DFT results

r2SCAN+rVV10 predicts that the band of the Si-O stretch of OH bonded to Hf and Si (one mode per cell) at the reacting site after the step Hf-O-H* + GaMe3 → Hf-O-GaMe2* + CH4 (earlier: HfCl4 binds at O-H and loses Cl as HCl, then H2O replaces the grafted group's Cl with OH, releasing HCl (three times)) on α-cristobalite SiO2(101) with 4.9 single silanols per nm² (1.6 nm² cell) (remark: the product may have lower forms) has a mean internuclear distance r of the bonds taking part in the stretch of 1.669 Å and a Cartesian force constant of the bonded pair projected onto the bond axis of 19.6 eV/Å². optB88-vdW//rev-vdW-DF2 gives the reaction CO* → C* + O* on Ru/Si-terminated CsCl-type RuSi(110) precovered with 14.4 Si per nm² (0.97 nm² cell) (remark: the same calculation in rev-vdW-DF2 missed its lab check on clean surfaces' barriers; an adsorbed state may be short-lived; the surface itself rearranges) an intrinsic activation energy of the surface step, from the adsorbed reactant of 1.04 eV. optB88-vdW//rev-vdW-DF2 predicts that the reaction Ni(CH2CHCH2)(Cp)* → Ni(cyclo[CCHCHCHCH])(CH2CHCH2)* + H* on Si-terminated NiSi2(111) precovered with 5.2 CH2CHCH2 per nm² (1.15 nm² cell) (remark: the same calculation in rev-vdW-DF2 missed its lab check on clean surfaces' barriers; the surface itself rearranges; the layer rearranges into a lower form than its reference; the layer has a lower arrangement that the search missed; the saddle has no imaginary mode on a rigid slab; counts from the reactant's rearranged layer; the search may have missed a lower arrangement of the layer; a lower path may have been missed) has an intrinsic activation energy of the surface step, from the adsorbed reactant of 2.65 eV. PBEsol on r2SCAN geometries predicts that niobium diffusion by exchange with a vacancy in ScAl in Pm-3m (on Sc's site, paired with a vacancy of Sc) (remark: the same calculation in r2SCAN missed its lab check; the whole cell distorts, so it may depend on the cell's size) has an E$_a$ for diffusion at constant c$_v$ of 1.68 eV. RPBE//rev-vdW-DF2 gives Ni(CH$_3$N(CH$_3$)CH$_2$CHN(CH$_3$)CH$_3$)Cl$_2$(ad) → NiCl$_2$(ad) + CH$_3$N(CH$_3$)CH$_2$CHN(CH$_3$)CH$_3$(ad) on NiAl(110) (Al/Ni termination) an intrinsic activation energy of the surface step, from the adsorbed reactant of 0.09 eV. HISS predicts that N on O's site next to Ta on Hf's site in monoclinic HfO2 in P21/c (on the O site with 3 Hf neighbours at a mean 2.08 Å, net spin 1 μB at charge +3 and 0 μB at charge +2, in a metastable form at charge +2) (remark: one charge is never the lowest (negative U); the pair isn't bound at some charges; the host also self-traps holes; such values missed their lab check) has a PL band width W(0 K) for hole capture by the +2 state of 0.58 eV. r2SCAN molecular dynamics predicts that the recoil ejection of Si(NH3) from the surface of β-Si$_3$N$_4$(0001) bearing 6.0 NH$_2$/nm² and 6.0 NH/nm², then modified with 0.7 added HCl/nm² (kick along the outward normal to the group Si(NH3) as a whole, which has 3 Si-N bonds to the surface and whose Si lies 2.70 Å below the highest atom, 1.50 nm² cell at 0 K, one trajectory after a recoil of 33.18 eV, the departing fragment being the kicked atoms with any ligands that hung on them, less any that have broken away) has a Δz$_{frag}$ at t = 4.5 fs of 0.53 Å, a Δz$_{frag}$ at t = 9 fs of 1.02 Å, a Δz$_{frag}$ at t = 14.26 fs of 1.55 Å, a Δz$_{frag}$ at t = 19.35 fs of 2.02 Å, a Δz$_{frag}$ at t = 25.39 fs of 2.54 Å and a Δz$_{frag}$ at t = 31.32 fs of 3.02 Å. rev-vdW-DF2 gives Al(CH3CH(CH2)CH3)I2 adsorbed on Al/Cu-terminated η2-CuAl(001) (axes b < c < a) a ΔZPE of adsorption of -0.01 eV, an adsorbate net charge from Bader charge analysis of -0.35 e, an adsorption-induced work function change at a coverage of one adsorbate per 1.23 nm² of 0.14 eV and a highest unscaled harmonic adsorbate frequency ω$_{max}$ of 2997 1/cm. ωB97M-V/SMD//B3LYP-D4 gives the second transition state in the aqueous cleavage of the Al-N bond of AlCl2(H2O)-NHAl(OH)2(H2O) (a cluster model of AlN) by H3PO4 (3 further explicit waters, etchant at 1 mol/L, a path on which the metal first binds the new group; at this point: Al-N breaks) a Wiberg bond order (WBO) of the aluminum–nitrogen bond to the leaving group of 0.08, an IAO charge on the central Al atom of 1.22 e and a leaving N atom charge (IAO) of -1.07 e. r2SCAN+rVV10 gives a neutral Al atom on Ga's site in clean GaAs(001)-c(4×4)β, strained by −3.0% in its plane (1.20 nm² cell) (remark: this method missed its lab check) a ΔE$_{seg}$, 9th → 3rd atomic layer (< 0 if favourable) of 0.02 eV, a segregation energy from the ninth to the fifth atomic layer (negative if favourable) of -0.01 eV and an energy change on moving the solute from the ninth to the seventh atomic layer (negative if favourable) of 0.00 eV. LC-ωPBE-D3(BJ)/SMD//B3LYP-D4 predicts that the aqueous cleavage of the Si-C bond of the corner unit SiH-CH$_2$ of the Si$_4$(CH$_2$)$_6$ cage, H-terminated at its other corners (cluster model of SiC), by OH⁻ (3 further explicit waters, etchant at 1 mol/L, direct path with no adduct) (remark: this method missed its lab check) has a Δ‡G at 25 °C (greatest increase from the reactants or any preceding local minimum) of 147.7 kJ mol⁻¹ and a log10 of the per-bond transition state theory rate in s⁻¹ at 25 °C in 1 M etchant of -13.1. r2SCAN+rVV10 predicts that an antiparallel bilayer of CdI2-type ZnBr2 on HfSe2 with its upper layer shifted 5/12 of the cell's long diagonal from AbC CbA stacking (sites lettered from the bottom, anions in capitals, strained to a common lattice, AbC AcB is at 1/3) (remark: not checked against measurements) has a stacking energy with respect to AbC AcB of 8.30 meV per unit cell, a d$_{int}$ (distance between the layers' facing atomic planes) of 3.286 Å and an electrostatic potential of the top vacuum region relative to the bottom one of 95.8 mV. DFT-r2SCAN predicts that an atom of molybdenum in place of titanium at the coherent boundary between the (001) face of C54 TiSi$_2$ and the O-terminated (0001) face of α-quartz SiO$_2$ (one solute atom per 0.59 nm², matched at 1:1 surface cells, rotated by 0.1°, SiO2 strained by -2.9% and -3.4%, with a the shortest axis and c the longest) (remark: this method missed its lab check; an idealized interface, with no sites tried inside the SiO2; the host has moments that may be an artifact; the conductor would break within itself first; the fracture surfaces are metastable; the bare oxygen-rich face may have a lower form) has a change in Griffith work of interfacial separation per solute atom (Rice-Wang, negative if embrittling), solute on the TiSi$_2$ fracture surface of -0.14 eV and a change in work of separation per unit area, solute on the TiSi$_2$ fracture surface of -0.04 J/m2. LAK on r2SCAN geometries predicts that an O atom (bonded to 2 Ga and 1 Zn; 3.55 Å from the defect) at interstitial H (charge -1; as a hydroxyl; nearest metals Zn at 2.2 Å, Ga at 2.5 Å, Zn at 2.5 Å, Zn at 2.7 Å and Ga at 3.0 Å) in a-GaZnO (Ga:Zn = 1:1) (remark: such values missed their lab check; a learned potential made the glass; metals trap two of the electrons) has a ¹⁷O quadrupole coupling C_Q (eQV_zz/h) of 5.09 MHz. DFT-HSE06 gives a Si atom (bonded to 3 N at 1.70 to 1.74 Å and 1 Br at 2.20 Å; bonded to the added Br; 2.0 Å into the amorphous Si3N4 from the interface) at a Si dangling bond (backed by three N) with added Br (charge 0; 2.6 Å into the amorphous Si3N4 from the interface) in a stack of SiO2 on Si3N4 (remark: one small model of the interface) a ground-state Si partial charge from intrinsic atomic orbitals of 1.35 e. optB86b-vdW gives a bilayer of GaSe-type GaInSe2 (Se-Ga-In-Se from the bottom) on ZrSe2 in AbC AbbA stacking (sites lettered from the bottom, anions in capitals, strained to a common lattice) (remark: not checked against measurements) a VBM energy with the top-side vacuum level set to zero of -6.042 eV and a conduction band minimum relative to the top vacuum level of -5.493 eV.